Task: estimate the hybrid DFT (HSE06) result for Sn$_{8}$LiCs$_{7}$ (space group Pa$\bar{3}$, cubic).
Answer: computed E$_{g}$ 1.60 eV

Q: What does r2SCANh give for Fe$_{2}$Zn$_{7}$O$_{10}$ (space group R3m, rhombohedral)?
A: The mean atomic volume is 11.4 Å^3/atom.